1. C₂N₂TaV₃ (space group P3m1, no. 156): PBEsol cell volume per atom 9 Å3/atom